## InLa$_4$SeTe$_2$ (P2/m, #10)
r2SCAN+rVV10 results
remark: metallic, and in good metals electrons carry most of the heat
bulk over shear modulus: 2.06
longitudinal sound speed: 3.84 km/s
transverse sound speed: 2.09 km/s
mean sound speed: 2.33 km/s
Debye temperature: 216 K
minimum lattice thermal conductivity: 0.43 W/(m K)

## Cl$_2$InO$_2$Sc (Pmm2, #25)
r2SCAN+rVV10 results
electron mass within layers: 0.48 m_e
electron density of states mass: 0.55 m_e
effective density of conduction states at 300 K: 1e+19 per cm³
distance to the next conduction band: 1.01 eV
hole mass: 1.7 m_e
hole mass within layers: 1.3 m_e

## CsCu2SnCl8 (P-1)
r2SCAN+rVV10 results
electron mass (at 13° from [10−1]): 37 m_e

## AgCl$_4$ITl$_2$ (P2/m, #10)
r2SCAN+rVV10 results
nearest neighbours (Ag–Cl): 2.39 Å
nearest neighbours (I–Cl): 2.56 Å
nearest neighbours (Tl–Cl): 3.04 Å